| Formula | Symmetry | Case | Theory | Remark | Result |
|---|---|---|---|---|---|
| Li2MgBr4 | Cmmm | Bi substituting for Mg, 1 in 8 | PBEsol+D3(BJ) | doubtful: differences from other cells or methods may come from unequal k-meshes, smearings or other settings | maximum spin magnetic moment on a single atom 0.626 μB |
| Ga2BAs3 | I-4m2 | (100) surface, 7.5 Å film | DFT (LDA) | doubtful: the gap is so narrow that the bands may be crossed or inverted | theoretical direct gap Eg,dir 0.592 eV |
| trigonal TiTa2WN4 | P3m1, #156 | - | rMS-RPBEl | - | electronic density of states near the Fermi level (within about 0.4 eV) 0.243 states/eV per atom |
| tetragonal Ca5Pd4Ag | P4/mmm, #123 | (110) slab, film thickness 5.0 Å | HSE12s | - | WF 2.73 eV |